Simulation summary

An O atom (in C2H5OSb; bonded to C and Sb) of the adsorbed product of the step O-H* + O-Sb(OEt)2* → (O)2Sb(OEt)* + EtOH (earlier: Sb(OEt)3 binds at O-H and loses OEt as EtOH) on amorphous SiO2 with 4.1 OH groups/nm² (θ = 0.69 nm⁻²) was studied in r2SCAN+rVV10 (remark: one small patch, and a learned potential made the glass; the surface is metastable, as it has a lower form; the product may have lower forms), where its length of the O–C bond equals 1.44 Å, its length of the O–Sb bond equals 1.93 Å and its height relative to the topmost heavy atom of the surface before adsorption equals 2.1 Å.

An O atom (in CH3O; bonded to C, and to Ti of the surface) of the adsorbed product of the step MeOH → OMe* + H* (MeOH dissociates at a bond to H) on pristine (110) facet of rutile-type TiO2 (θ = 0.87 nm⁻²) was studied in r2SCAN+rVV10 (remark: the product may have lower forms), where its length of the O–C bond equals 1.41 Å, its adsorbate–surface O–Ti bond length equals 1.80 Å and its height relative to the topmost heavy atom of the surface before adsorption equals 0.8 Å.